Computed values

ZrAuAl5 (space group P4/mmm) by HISS → density of states within about 0.2 eV of the Fermi level 0.359 states/eV per atom
Ca₃MgO (space group Pm3̄m, cubic) by MN15-L → density of states within about 0.2 eV of the Fermi level 0.490 states/eV per atom
Sn₂Sb₂STe₄ (space group P3̄m1, trigonal) by r2SCAN+rVV10 → formation energy -0.24 eV per atom
PbSe₂ (lead diselenide) (space group I4/mcm, tetragonal) by r²SCAN → volume 27.3 Å³ per atom
TaTiCN (space group Pmn2₁, orthorhombic) by r²SCAN → electron-phonon coupling constant λ 0.393, electrons' mean free path at 300 K 6.574 nm
MgPt₂Ga (space group I4/mmm, tetragonal) by r²SCAN → formation energy -0.80 eV per atom
In₂AlGaB₂N₆ (space group P1, triclinic), at 1.5 GPa by r²SCAN → static dielectric constant 11.3
BiSbTe₂I₂ (space group Pm, monoclinic) by optB88-vdW → formation energy -0.49 eV per atom
Cu2CdHfSe2Te2 (space group Fmm2) by MACE-MPA-0 (machine-learned potential) (remark: without LO-TO splitting) → highest zone-center phonon frequency 212 cm⁻¹
BiVO₄ (bismuth orthovanadate) (space group I4₁/amd, tetragonal), on the lattice of YVO4 by LDA+U → computed band gap 2.44 eV
Ca₂ScTaO₆ (space group R3̄, rhombohedral) by GGA-PBEsol → bulk modulus 161 GPa
Sn₂CP₄ (space group Aea2, orthorhombic) by GGA-PBEsol → lowest optical phonon at the zone centre (negative if imaginary) 37.56 cm⁻¹